Calculated properties

With DFT (PBE), we obtain for Sn3CuO4 (space group P4/mmm) a mean density of states in a window of roughly ±0.2 eV centred on E_F of 0.328 states/eV per atom, a spin polarization P close to the Fermi level of -29.79 % and a maximum local spin moment of 0.403 μ_B.

Calculations on cubic zirconium nitride ([110] axis strained by -2.4%, remaining dimensions unchanged) with DFT-LDA yield a mean density of states in a window of roughly ±0.2 eV centred on E_F of 0.314 states/eV per atom and a Fermi-surface average of v_F of 10.46 10⁵ m/s.